Calculated properties

The O(1s) photoemission peak of ZnV3O7 (space group No. 2) was studied in HSE06, where its binding energy relative to the valence band maximum equals 527.55 eV.
Within r2SCAN, the S(2p) photoemission peak of Mo2SeS3 (space group No. 156) (reference: 2H-TaS2, in space group 194) is found to have a binding energy relative to the valence band maximum of 161.82 eV, a core-electron binding energy shift (ΔCEBE) of 1.01 eV, an initial-state contribution to the core-level shift of 0.83 eV and a relaxation contribution to the binding energy shift of 0.17 eV.
The Ba(3d5/2) photoemission peak of BaZn(BO3)F (space group No. 174) was studied in HSE06, where its binding energy relative to the valence band maximum equals 773.71 eV.
Within r2SCAN, the B(1s) photoemission peak of Al7BN8 (space group No. 8) (reference: ZrB2, in space group 191) is found to have a binding energy relative to the valence band maximum of 189.30 eV, a core-electron binding energy shift (ΔCEBE) of 1.40 eV, an initial-state contribution to the core-level shift of -0.08 eV and a relaxation contribution to the binding energy shift of 1.49 eV.
Within r2SCAN, the Nb 3d core level of Ba2YNbO6 (space group Fm-3m) (reference: niobium, in space group 229) is found to have a binding energy relative to the valence band maximum of 204.70 eV, a core-electron binding energy shift (ΔCEBE) of 2.40 eV, an initial-state contribution to the core-level shift of 0.48 eV and a relaxation contribution to the binding energy shift of 1.92 eV.
Within r2SCAN, the Se(3d) photoemission peak of Zn8Se7S (space group No. 216) (reference: 2H-NbSe2, in space group 194) is found to have a binding energy relative to the valence band maximum of 53.44 eV, a core-electron binding energy shift (ΔCEBE) of 0.34 eV, an initial-state contribution to the core-level shift of -0.47 eV and a relaxation contribution to the binding energy shift of 0.81 eV.
Within HSE06, the Hf(4f7/2) photoemission peak of HfZrO4 (space group No. 65) is found to have a binding energy relative to the valence band maximum of 13.71 eV.
The O(1s) photoemission peak of M-Nb2O5 (space group No. 139) (reference: IrO2, in space group 136) was studied in r2SCAN, where its binding energy relative to the valence band maximum equals 528.30 eV, its core-electron binding energy shift (ΔCEBE) equals -1.70 eV, its initial-state contribution to the core-level shift equals -2.94 eV and its relaxation contribution to the binding energy shift equals 1.23 eV.